Computed values

With GFN1-xTB (tight binding), we obtain for SSe7W4 in Cm (-2% biaxial strain in the (001) plane) a hole eff. mass (directional harmonic avg.) of 0.772 mₑ, a total energy per atom referenced to zero strain of 6.923 meV/atom and an average in-plane normal stress (+ tensile, − compressive) of -3.220 GPa.
Calculations on HfO2 in Pca21 (+2% uniaxial strain along [100], other dimensions held) with DFT (PBEsol) yield a hole eff. mass (directional harmonic avg.) of 2.005 mₑ, a total energy per atom referenced to zero strain of 4.918 meV/atom and a σ_uniaxial (tensile > 0) of 7.421 GPa.